Calculated properties

ScAlRh2 (space group Fm-3m, cubic), on the lattice of ScZrRh2; HSE; density of states within about 0.2 eV of the Fermi level 0.137 states/eV per atom
P (space group Amm2), +2% biaxial strain in the (001) plane, other dimensions held; r2SCAN+D3(BJ); energy relative to the unstrained cell 6.069 meV/atom; mean in-plane stress, positive in tension 2.281 GPa
K3HCl2 (space group P-3m1, trigonal); GGA-PBEsol; elastic constant C33 26.52 GPa; elastic constant C44 12.55 GPa; Poisson's ratio (Hill average) 0.259; longitudinal speed of sound in a polycrystal 3.906 km/s; transverse speed of sound in a polycrystal 2.227 km/s; elastic Debye temperature 243.0 K
Ba4As2HBr (space group R-3m, rhombohedral), -1.5% biaxial strain in the (0001) plane; r2SCAN+D4; volume 35 Å³/atom
Ba2ZrGeO6 (space group P4/mmm, tetragonal); MS0; energy of formation -2.9 eV/atom
Cu2InN (space group R-3m, rhombohedral); RPA@r2SCAN; energy of formation 0.6 eV/atom
CaMnSi2O6 (space group R-3, rhombohedral); HSE; calculated band gap 3.5 eV
ordered Cs0.5Rb0.5Cd0.5Zn0.5F3 (space group F-43m, cubic); CAM-B3LYP; calculated band gap 8.9 eV
Sr3AsBr3 (space group Pm-3m, cubic); GGA-PBEsol (remark: without LO-TO splitting); top optical phonon 151 cm-1
TiWSeTe3 (space group P3m1); LDA; energy of formation -0.4 eV/atom
VFeCoGa (space group F-43m), -1.6% biaxial strain in the (001) plane; r²SCAN; lowest optical phonon at the zone centre (negative if imaginary) 205.3 cm⁻¹
Zr2VZn (space group P4/mmm, tetragonal), on the lattice of Ti2VZn; rVV10; density of states within about 0.2 eV of the Fermi level 1.065 states/eV per atom; mean Fermi velocity 3.178 10⁵ m/s